First-principles data

formula	space group	system	theory	result
Ba$_{2}$YNbO$_{6}$ (110)	Fm-3m, cubic	8.9-Å-thick slab	DFT-r2SCAN	⟨d$_{NN}$⟩ 2.153 angstrom; separation of the film's two opposite outermost atomic planes 8.520 angstrom; shortest interatomic contact 1.837 angstrom
CuSnO$_{2}$ (100)	P4/nmm, tetragonal	7.6-Å-thick slab	DFT-PBEsol	⟨d$_{NN}$⟩ 2.014 angstrom; separation of the film's two opposite outermost atomic planes 5.966 angstrom; shortest interatomic contact 1.861 angstrom
ZrSSe	P3m1, trigonal	two-dimensional (2D) nanosheet, 5 layers thick	PBE+D3(BJ)	⟨d$_{NN}$⟩ 2.600 angstrom; thickness d from the bottommost to the topmost atom 26.62 angstrom; mean interlayer spacing ⟨d⟩ 5.892 angstrom
In	-	slab model of the (0001) surface, thickness ≈ 8 Å, Al substituted for the outermost In	DFT-PBEsol	⟨d$_{NN}$⟩ 3.044 angstrom; thickness d from the bottommost to the topmost atom 4.746 angstrom; first-neighbor distance from a substitutional site to the film's host atoms 3.044 angstrom
ordered Mg$_{0.5}$Hg$_{0.5}$Se (11-20)	P3m1, trigonal	8.5-Å-thick slab	DFT (LDA)	⟨d$_{NN}$⟩ 2.527 angstrom; separation of the film's two opposite outermost atomic planes 6.905 angstrom; shortest interatomic contact 2.486 angstrom
Hf$_{2}$TaC$_{3}$ (100)	C2/m, monoclinic	6.8-Å-thick slab	DFT-PBEsol	⟨d$_{NN}$⟩ 2.200 angstrom; separation of the film's two opposite outermost atomic planes 4.653 angstrom; shortest interatomic contact 2.101 angstrom
Mn3Ge	Pm-3m	(111) surface, 6.2 Å film	DFT-PBEsol	⟨d$_{NN}$⟩ 2.478 angstrom; separation of the film's two opposite outermost atomic planes 4.449 angstrom; shortest interatomic contact 2.460 angstrom
HfZrS4	C2/m	sheet, 2 layers	PBE+D3(BJ)	⟨d$_{NN}$⟩ 2.545 angstrom; thickness d from the bottommost to the topmost atom 8.688 angstrom; mean interlayer spacing ⟨d⟩ 5.767 angstrom